## TiFeO3 [R3c]
HSE06 results
heat of formation: -2.6 eV atom⁻¹
measured: TiFeO3 (ilmenite, R-3): formation enthalpy = -288.5 kcal/mol